- rutile (titanium(IV) oxide), Ga substituting for Ti paired with an O monovacancy, charge +2, spin 1/2, about C1 symmetry, nucleus: Ti with 6 O at 1.90 to 2.01 Å, 4.44 Å from the atom with the most spin: PBEsol on HSE06 geometries ⁴⁷Ti isotropic hyperfine coupling constant -0.68 MHz, ⁴⁷Ti anisotropic hyperfine coupling b (A∥ = a + 2b) -0.16 MHz, ⁴⁷Ti QCC -13.6 MHz, ∫(ρ↑ − ρ↓) dV over the atom's Voronoi cell -0.001 electrons